{"compound": "InGaZnO4 quenched into the amorphous state at 3 K ps⁻¹", "system": "In atom (bonded to 5 O; 3.02 Å from the defect) at an O vacancy (charge 0; the missing O was bonded to 2 In, 1 Ga and 1 Zn; nearest metals Zn at 1.5 Å, In at 1.9 Å, Ga at 2.1 Å, In at 3.0 Å and Ga at 3.6 Å)", "method": "LAK on r2SCAN geometries", "remark": "such values missed their lab check, which had only other elements; a learned potential made the glass; includes a lasting rearrangement of the glass; the sign means little, as η is near 1", "QCC C_Q for In-115 [MHz]": -293}
{"compound": "α-cristobalite SiO2(101) with 4.9 single silanols per nm²", "system": "reaction O-SiH3* + H2O2 → O-SiH2(OOH)* + H2 (co-reactant's ligand exchange; following O-H* + SiH3(NiPr2) → O-SiH3* + HNiPr2; the grafted Si is bonded to one O of the surface), 1.63 nm² cell", "method": "r2SCAN+rVV10", "net charge of the reacting Si atom from Bader analysis of the transition state [e]": 2.99, "net charge of the reacting O atom from Bader analysis of the transition state [e]": -0.51}